Calculated properties

When BaZn2O3 [Cmc21] is calculated with r²SCAN, the volume is 14.9 Å³/atom.
When W7MoSe16 [P-6m2] is calculated with a photodiode's simulation (drift-diffusion, with HSE06's gap and carriers and r2SCAN+rVV10's spectrum) (remark: for evenly absorbed light, since the calculation absorbs none), the photodiode bandwidth is 49.35 GHz and the saturation current density is 27014.7 A/cm².
When Sc$_3$Te$_3$Se [I4$_1$32] is calculated with r2SCAN+rVV10, the formation energy is -1.55 eV/atom.
We ran r2SCAN+rVV10 on TiRb$_2$TeO$_6$ [R3] and found that its volume is 15.7 Å³/atom.